Simulation summary

Formula & Symmetry & Case & Theory & Remark & Result \\
\hline
MgPtIn & F-43m & (111)-oriented surface & r²SCAN & on the Mg side of (111), O next to Mg, H to Pt & E$_a$(H$_2$O* dissociation, r2SCAN) 0.46 eV; r2SCAN dissociative adsorption energy of H$_2$O (adjacent fragments) -0.95 eV; r2SCAN saddle-point energy for H$_2$O dissociation -0.355 eV \\
InGe$_6$Te$_8$ & R-3 & (0001)-oriented surface & r²SCAN & on (0001), O next to Ge, H to Te & E$_a$(H$_2$O* dissociation, r2SCAN) 0.93 eV; r2SCAN activation energy for H$_2$O dissociation from the gas phase 0.71 eV; r2SCAN dissociative adsorption energy of H$_2$O (adjacent fragments) 0.61 eV; r2SCAN saddle-point energy for H$_2$O dissociation 0.714 eV \\
Zr$_5$ZnPb$_3$ & P6$_3$/mcm & (10-10)-oriented surface & r²SCAN & on (10−10), O next to Zr, H to Pb and Zr & E$_a$(H$_2$O* dissociation, r2SCAN) 0.47 eV; r2SCAN saddle-point energy for H$_2$O dissociation -0.455 eV \\
Ta$_5$Rh & C2/m & (001)-oriented surface & r²SCAN & on the Ta side of (001), next to Ta & E$_a$(H$_2$O* dissociation, r2SCAN) 0.27 eV; r2SCAN dissociative adsorption energy of H$_2$O (adjacent fragments) -2.86 eV; r2SCAN saddle-point energy for H$_2$O dissociation -0.76 eV \\
Cu$_5$Au$_4$ & I4/mmm & (110)-oriented surface & r²SCAN & on (110), O next to Cu, H to Au & E$_a$(H$_2$O* dissociation, r2SCAN) 1.44 eV; r2SCAN activation energy for H$_2$O dissociation from the gas phase 1.06 eV; r2SCAN saddle-point energy for H$_2$O dissociation 1.058 eV \\
Fe$_3$InGe$_2$ & P6/mmm & (0001)-oriented surface & r²SCAN & on the Fe3In side of (0001), O next to Fe and In, H to Fe & E$_a$(H$_2$O* dissociation, r2SCAN) 0.69 eV; r2SCAN activation energy for H$_2$O dissociation from the gas phase 0.38 eV; r2SCAN saddle-point energy for H$_2$O dissociation 0.384 eV \\
K$_2$InBi & Pbcm & (110)-oriented surface & r²SCAN & on (110), O next to K, H to Bi and K & E$_a$(H$_2$O* dissociation, r2SCAN) 0.51 eV; r2SCAN saddle-point energy for H$_2$O dissociation -0.203 eV \\
Ta2NbPt3 & Pmma & (100) surface & r²SCAN & on the NbPt side of (100), O next to Nb, H to Nb and Pt & E$_a$(H$_2$O* dissociation, r2SCAN) 0.10 eV; r2SCAN saddle-point energy for H$_2$O dissociation -0.808 eV \\